- amorphous InGaZnO4 (cooled at 270 K/ps), Ga atom (bonded to 4 O; 2.73 Å from the defect) at an O vacancy (charge +2; the missing O was bonded to 1 In, 1 Ga and 2 Zn; nearest metals Zn at 1.6 Å, In at 2.3 Å, Zn at 2.3 Å, Ga at 2.7 Å and In at 3.4 Å): r²SCAN (remark: such values missed their lab check; a learned potential made the glass) quadrupole coupling C_Q of ⁷¹Ga -21.2 MHz, field-gradient asymmetry η 0.57